First-principles data

Q: What does B3LYP-D4/C-PCM give for the second transition state in the aqueous cleavage of the Si-C bond of Si(OSiH3)3-CH3 (a cluster model of a low-k organosilicate) by two HF (3 further explicit waters, etchant at 1 mol/L, its parts already together, associative path; at this point: Si-C breaks and 2 H transfers)?
A: The Si(central)–C(leaving) bond length is 2.064 Å and the imaginary frequency magnitude is 1036 cm⁻¹.

Task: estimate the r2SCAN-D4//PBE0-D3(BJ) result for the gas-phase reaction Ru(cymene)(chd) → Ru(chd) + cymene (chd: 1,3-cyclohexadiene, cymene: p-cymene) (remark: not checked against measurements).
Answer: reaction enthalpy Δ$_r$H at T = 298 K 318.7 kJ/mol

Task: estimate the RPBE//rev-vdW-DF2 result for SiCl* → Cl* + Si* on the Si-terminated (111) surface of CoSi$_2$.
Answer: activation barrier relative to the adsorbed reactant 0.93 eV

Q: What does HSE06 on r2SCAN geometries give for an In atom (bonded to 5 O; 3.22 Å from the defect) at interstitial H (charge -1; as H on metal; nearest metals Zn at 1.6 Å, In at 2.1 Å, Ga at 2.7 Å, Zn at 2.8 Å and In at 3.2 Å) in amorphous In-Ga-Zn oxide (In:Ga:Zn = 2:1:1) (remark: such values missed their lab check, which had only other elements; a learned potential made the glass; usually not the lowest form at this charge)?
A: The QCC C_Q for In-115 is -176 MHz.

Task: estimate the r²SCAN result for an In atom (with a share of the trapped electrons; neighbours O at 2.08, 2.12, 2.29 and 2.45 Å; nearest metal In at 2.75 Å; 1.55 Å from the defect) at an O vacancy (charge 0; the missing O was bonded to 2 In and 1 Ga; nearest metals In at 1.5 Å, In at 2.0 Å, Ga at 2.9 Å, Ga at 3.2 Å and In at 3.2 Å) in low-density a-InGaZnO$_4$ model with ρ = 5.53 g·cm⁻³ (remark: a learned potential made the glass).
Answer: additional s electron count in the atom's sphere compared with its defect-free value 0.14

Q: What does LC-ωPBE-D3(BJ)/SMD//B3LYP-D4 give for the aqueous cleavage of the Si-O bond of Si(OSiH3)2(CH3)-OSiH3 (a cluster model of a low-k organosilicate) by NH2OH (by its O) (3 further explicit waters, etchant at 1 mol/L, associative path) (remark: this method missed its lab check)?
A: The complexation free energy at 25 °C (reactant complex minus separated reactants) is 31.2 kJ/mol, the Gibbs free energy of the first transition state (Si-O bond formation) relative to the separated reactants at 25 °C is 54.4 kJ/mol, the free energy of the adduct intermediate relative to the isolated reactants at 25 °C is 52.0 kJ/mol, the ΔG$_{TS2}$ (Si-O breaking + H transfer, T = 25 °C, relative to the free reactants) is 97.5 kJ/mol and the Gibbs free energy of the product complex relative to the separated reactants at 25 °C is 51.4 kJ/mol.

Q: What does r2SCAN-D4//ωB97X-D3(BJ) give for the gas-phase dissociative electron attachment e⁻ + PhEt → Ph⁻ + C2H5 (parent molecule: ethylbenzene) (remark: not checked against measurements)?
A: The thermochemical threshold at 0 K is 3.07 eV.

Q: What does r²SCAN give for Ge-doped InGaZnO$_4$ (R3m, 6.25% of Ga sites, 7.7×10²⁰ cm⁻³) (non-SOC calculation, crystal with distinct Ga and Zn layers, ordered array of charge-neutral dopants, undoped lattice constants from r2SCAN) (remark: the same calculation in HSE06 missed its lab check)?
A: The computed energy gap change due to doping, between the band edges of host character is -0.054 eV.

Task: estimate the scalar-relativistic r2SCAN result for an isolated neutral Ru–I atom pair (lowest-energy electronic solution found).
Answer: energy of the highest occupied orbital at an internuclear distance of 2.4 Å -4.80 eV

Task: estimate the transition-state theory on rev-vdW-DF2//r2SCAN+rVV10 (no better than guessing on published processes) result for the initial uptake of dicarbonyl(methylcyclopentadienyl)(nitrosyl)molybdenum after the inhibitor bis(dimethylamino)dimethylsilane (100 Pa; a layer with a one-molecule gap in each cell wherever it stays) on adsorbate-free Mo(110) against non-crystalline Si$_3$N$_4$ with 4.3 NH$_2$ and 4.3 NH per square nanometre (under 10 Pa of precursor) (remark: this method missed its lab check on sticking probabilities; first steps on ideal surfaces, not a film's selectivity; one patch of a glass that a learned potential made; the slab has a lower form; this approach missed its lab check on selectivity; uptake on Mo(110) may be too high).
Answer: log10(R_Mo(110)/R_Si$_3$N$_4$) for uptake at 150 °C 12.9, log10(R_Mo(110)/R_Si$_3$N$_4$) for uptake at 250 °C 11.5 and log10(R_Mo(110)/R_Si$_3$N$_4$) for uptake at 350 °C 10.5

Q: What does PBE0-D3(BJ)//ωB97X-D3(BJ) give for the gas-phase dissociative electron attachment e⁻ + Hf(OMe)4(OH2) → Hf(OMe)3(OH2)⁻ (as loosely held pieces) + OCH3 (remark: not checked against measurements)?
A: The thermochemical threshold at 0 K is 4.60 eV.

Task: estimate the PBEsol + Boltzmann transport result for gamma-TiAl (space group P4/mmm) (remark: the same calculation in r2SCAN missed its lab check).
Answer: electrical resistivity due to phonon scattering at 673 K, current along a 39.2 micro-ohm cm, c-axis phonon-limited resistivity at 673 K 67.5 micro-ohm cm and ρ$_{ph}$,avg at 673 K (average over directions) 45.5 micro-ohm cm

Q: What does PBEsol on HSE06 geometries give for an oxygen divacancy in corundum (Al$_2$O$_3$) (charge -1, spin 1/2, about Ci symmetry, nucleus: Al with 3 O at 1.88 to 2.06 Å, with the most spin, mean of 2 alike)?
A: The aluminum-27 nuclear quadrupole coupling eQV_zz/h is -12.9 MHz and the net spin within the atom's Voronoi cell is 0.179 electrons.

Task: estimate the DD-PBE0 on HSE06 geometries result for a C-site vacancy in 4H-SiC (4H polytype, charge -1, spin 1/2, on the quasi-cubic site of C, about Cs symmetry, nucleus: Si with 4 C at 1.88 to 1.90 Å, 3.11 Å from the atom with the most spin, mean of 2 alike) (remark: the isotropic part lacks core polarization).
Answer: ²⁹Si isotropic hyperfine coupling constant -26.2 MHz and anisotropic ²⁹Si hyperfine constant b (A∥ = a + 2b) -2.41 MHz

Q: What does scalar-relativistic CCSD(T) give for an isolated pair of neutral O and Os atoms (lowest electronic state found, relative to the separate atoms) (remark: not checked against measurements; lacks spin-orbit coupling, which matters here)?
A: The interatomic potential energy U(r) at r = 1.4 Å is -2.883 eV and the interatomic potential energy U(r) at r = 1.5 Å is -4.653 eV.

Q: What does r²SCAN give for N interstitial migration in orthorhombic TiSi$_2$ (space group Fddd, no. 70) (highest saddle point along the three-dimensional migration path, N adjacent to 2 Si and 2 Ti)?
A: The energy ħω of the lower of the two N modes transverse to the diffusion path (frozen lattice) is 36 meV and the higher vibrational energy ħω of N perpendicular to the migration path (host atoms fixed) is 106 meV.

Task: estimate the rev-vdW-DF2 result for single-atom I adsorbate on the mixed Si+Ti termination of Ti$_5$Si$_3$(0001) (remark: the program warned about an electronic state).
Answer: ΔZPE_ads 0.02 eV, q$_{ads}$ (Bader) -0.59 e, ΔΦ upon adsorption (1 adsorbate per 1.44 nm²) -0.05 eV and upper end of the adsorbate's harmonic vibrational spectrum 110 cm⁻¹

Task: estimate the r²SCAN result for a Zn atom (neighbours O at 1.95, 1.96, 2.00 and 2.12 Å; nearest metal Zn at 2.82 Å) in amorphous In-Zn-O with In:Zn = 1:1 (pristine structure from quench run 1) (remark: not checked against measurements; a learned potential made the glass).
Answer: Zn 1s binding energy shift in the initial-state approximation, relative to the Zn mean in the pristine film 0.22 eV

Task: estimate the r2SCAN on r2SCAN+rVV10 geometries result for aluminum replacing zirconium paired with a vacancy of oxygen at the 180-degree domain wall on (010) in polar orthorhombic (Pca21) ZrO$_2$ (X$_2$^- mode changes sign across the DW, polar layers unshifted (locally Pbca), q = +1, pair at (0, 0, 0) and (0.25, -0.25, 0.25) in the nonpolar reference cell, O_3c site, 1 pair/54 Å² of DW, DW motion by O shifts across the cation plane) (remark: not checked against measurements).
Answer: domain-wall motion barrier without the defect, for the same wall area 0.688 eV

Task: estimate the rev-vdW-DF2 result for the reaction Mo(NH2)Br* → Mo(HBr)(NH)* on Mo/N-terminated β-Mo2N(001) (remark: this method missed its lab check; the program warned about an electronic state; only an estimate, as no saddle converged).
Answer: activation barrier relative to the adsorbed reactant 2.78 eV

Q: What does transition-state theory on ωB97M-V//PBE0-D3(BJ) give for the gas-phase reaction ZnMe(NEt2) → ZnHMe + EtN=CHMe (remark: not checked against measurements)?
A: The base-10 logarithm of the high-pressure limiting rate constant (in s⁻¹) at 200 °C is -5.7, the base-10 logarithm of the high-pressure limiting rate constant (in s⁻¹) at 300 °C is -2.3 and the base-10 logarithm of the high-pressure limiting rate constant (in s⁻¹) at 400 °C is 0.1.

Task: estimate the transition-state theory on r2SCAN+rVV10 result for Hf(NO3)4 adsorbed on a full inhibitor layer of (dimethylamino)trimethylsilane (bound by SiMe3(NMe2) → SiC5H14N* + ½ H2; 2.0 per nm²) on clean tungsten (110) surface (lateral cell area 1.48 nm², under 10 Pa of gas) (remark: not checked against measurements; the adsorbed precursor is ionized, so this holds only at about one per cell; with estimated vibrations).
Answer: log10 of the equilibrium fractional coverage by the intact molecule at 250 °C, ignoring reactions -4.0

Q: What does B2GP-PLYP-D3(BJ)//ωB97X-D3(BJ) give for the gas-phase dissociation InH2(NMe2) → InH2 + NMe2 (remark: not checked against measurements)?
A: The bond dissociation energy at 0 K is 2.78 eV.

Q: What does r²SCAN give for N_2O≡Si dangling bond near the Si(001)/Si$_2$N$_2$O interface (3.5 Å into the amorphous Si2N2O from interface 1, total charge 0, reaction: Si• + HCl → Si-Cl + H) (remark: one path at one site in one model; an end point may not be fully relaxed; more than one step, with one saddle converged; the path dips below its start; the products have a lower arrangement; only H's modes are counted; not checked against measurements)?
A: The ΔZPE of the forward barrier for H is -0.141 eV, the ZPE correction to E$_a$,fwd with D in place of H is -0.100 eV, the zero-point correction to the reverse barrier with hydrogen is -0.016 eV, the ZPVE correction to the reverse reaction barrier with D is -0.011 eV, the zero-point energy of the products minus that of the reactants, with hydrogen is -0.125 eV and the zero-point energy correction to the reaction energy, with deuterium is -0.089 eV.